First-principles data

orthorhombic In2Al2N3P (space group Pmm2), lead-for-aluminum substitution (Pb_Al) (next to 2 N), sublattice concentration 1/8 / optB88-vdW / electronic density of states near the Fermi level (within about 0.4 eV) 0.155 states/eV per atom
monoclinic titanium tantalum silicide (TiTaSi4) (space group C2), scandium-for-titanium substitution (Sc_Ti), sublattice concentration 1/5 / r2SCAN+SOC / electronic density of states near the Fermi level (within about 0.4 eV) 0.354 states/eV per atom
trigonal Mo-Ru-Co compound Mo3Ru6Co (space group P3m1), chromium-for-molybdenum substitution (Cr_Mo) (site 1 of 3), x_Cr = 11.1% / r²SCAN / electronic density of states near the Fermi level (within about 0.4 eV) 0.936 states/eV per atom / electron spin polarization in an energy window around EF -5.84 % / cell spin magnetic moment 7.422 μ_B / max. atomic spin moment ms 2.259 μ_B
NbSSe (space group P-6m2) / PBE+D3(BJ) (remark: doubtful) / electronic density of states near the Fermi level (within about 0.4 eV) 0.702 states/eV per atom
cubic scandium iridium silicide (Sc4Ir7Si6) (space group Im-3m), neutral nitrogen at an interstitial site (N_i), supercell of 34 atoms / AM05 / electronic density of states near the Fermi level (within about 0.4 eV) 0.398 states/eV per atom
tantalum selenide (TaSe2), atomically thin sheet / revPBE (remark: doubtful) / electronic density of states near the Fermi level (within about 0.4 eV) 0.465 states/eV per atom
trigonal GaAlNAs (space group P3m1) / LDA / electronic density of states near the Fermi level (within about 0.4 eV) 0.108 states/eV per atom
A15 V3Ga (space group Pm-3n), zinc-for-gallium substitution (Zn_Ga), sublattice concentration 1/8 / PBE (remark: doubtful) / electronic density of states near the Fermi level (within about 0.4 eV) 1.494 states/eV per atom / cell spin magnetic moment 0.002 μ_B
monoclinic hafnium titanium silicide (HfTiSi4) (space group Pm) / r²SCAN / electronic density of states near the Fermi level (within about 0.4 eV) 0.256 states/eV per atom
monoclinic platinum palladium cobalt silicide (PtPdCo2Si4) (space group Pm) / PBE / electronic density of states near the Fermi level (within about 0.4 eV) 0.286 states/eV per atom
PdCoNi (space group P3m1) / LAK / electronic density of states near the Fermi level (within about 0.4 eV) 0.923 states/eV per atom / electron spin polarization in an energy window around EF -71.38 % / max. atomic spin moment ms 2.090 μ_B
trigonal SnPtSSe3 (space group P3m1) / PBE / electronic density of states near the Fermi level (within about 0.4 eV) 0.192 states/eV per atom
orthorhombic niobium tungsten molybdenum selenide (NbW2MoSe8) (space group Pmm2), sulfur-for-selenium substitution (S_Se) (site 1 of 4), sublattice concentration 1/16 / r2SCAN+D3(BJ) / electronic density of states near the Fermi level (within about 0.4 eV) 0.258 states/eV per atom
trigonal tantalum niobium carbide (Ta2NbC3) (space group P-3m1) / LDA / electronic density of states near the Fermi level (within about 0.4 eV) 0.327 states/eV per atom
monoclinic hafnium cobalt nickel silicide (HfCoNiSi2) (space group C2/m), aluminum-for-silicon substitution (Al_Si) (next to 3 Co, 1 Ni and 1 Si), sublattice concentration 1/12 / PBEsol / electronic density of states near the Fermi level (within about 0.4 eV) 0.625 states/eV per atom
trigonal TiSSe (space group P3m1), tellurium-for-selenium substitution (Te_Se), sublattice concentration 1/9 / r²SCAN / electronic density of states near the Fermi level (within about 0.4 eV) 0.233 states/eV per atom
SnPtSe4 (space group P-3m1) / rSCAN / electronic density of states near the Fermi level (within about 0.4 eV) 0.162 states/eV per atom
hexagonal HfSTe (space group P-6m2) / PBE+D3(BJ) / electronic density of states near the Fermi level (within about 0.4 eV) 0.563 states/eV per atom
cubic Nb-Mo-Co compound NbMoCo4 (space group F-43m) / PBE / electronic density of states near the Fermi level (within about 0.4 eV) 1.645 states/eV per atom / electron spin polarization in an energy window around EF -11.78 % / max. atomic spin moment ms 0.669 μ_B / E_mix (ref. NbCo2 and MoCo2, both Fd-3m) 9.819 meV per atom
orthorhombic InGaAsBi (space group Pmm2), tin-for-indium substitution (Sn_In), x_Sn = 25% / LDA / electronic density of states near the Fermi level (within about 0.4 eV) 0.188 states/eV per atom
orthorhombic platinum palladium silicide (Pt4Pd2Si3) (space group Amm2) / PBE / electronic density of states near the Fermi level (within about 0.4 eV) 0.216 states/eV per atom
cubic Au-Li-Zn compound AuLiZn2 (space group Fm-3m), neutral gold-on-lithium antisite defect (Au_Li), supercell of 32 atoms / PBE / electronic density of states near the Fermi level (within about 0.4 eV) 0.270 states/eV per atom
Pd (space group Fm-3m), neutral N interstitial, 27-atom cell / r²SCAN (remark: doubtful) / electronic density of states near the Fermi level (within about 0.4 eV) 1.282 states/eV per atom
trigonal W-Mo-Pt-Al compound WMoPt3Al7 (space group P312), gallium-for-platinum substitution (Ga_Pt) (site 2 of 3), x_Ga = 11.1% / LDA / electronic density of states near the Fermi level (within about 0.4 eV) 0.481 states/eV per atom
monoclinic vanadium molybdenum telluride (VMo3Te8) (space group Pm) / rVV10 / electronic density of states near the Fermi level (within about 0.4 eV) 0.444 states/eV per atom
MgMn6Sn5Ge (space group P6mm) / r²SCAN / electronic density of states near the Fermi level (within about 0.4 eV) 0.606 states/eV per atom / electron spin polarization in an energy window around EF -37.88 % / max. atomic spin moment ms 3.659 μ_B / E_mix (ref. MgMn6Sn6 and MgMn6Ge6, both P6/mmm) 31.16 meV per atom
Zr2Ti3N5 (space group C2/m) / PBEsol / electronic density of states near the Fermi level (within about 0.4 eV) 0.400 states/eV per atom
YRu3B2 (space group P6/mmm) / PBE / electronic density of states near the Fermi level (within about 0.4 eV) 0.664 states/eV per atom
cubic Mo-Zn compound MoZn7 (space group Fm-3m) / optB86b-vdW / electronic density of states near the Fermi level (within about 0.4 eV) 0.276 states/eV per atom
tetragonal Pt-Hg compound PtHg2 (space group P4/mmm) / PBEsol (remark: doubtful) / electronic density of states near the Fermi level (within about 0.4 eV) 0.288 states/eV per atom
orthorhombic Ag-Cu-Al compound AgCuAl (space group Imm2), neutral copper vacancy (V_Cu), supercell of 27 atoms / r²SCAN / electronic density of states near the Fermi level (within about 0.4 eV) 0.231 states/eV per atom
tetragonal cesium osmium oxide (CsOs2O6) (space group I41/amd) / PBEsol / electronic density of states near the Fermi level (within about 0.4 eV) 0.634 states/eV per atom